| formula | symmetry | case | functional | result |
|---|---|---|---|---|
| Ir4Ag2Rh | Cmcm | - | PET-OMat-S (machine-learned potential) | ΔEf 0.2 eV/atom |
| Cd4HgSeTe4 | Imm2 | (100) face, 9.1 Å thin film | DFT-PBEsol | IP 5.3 eV |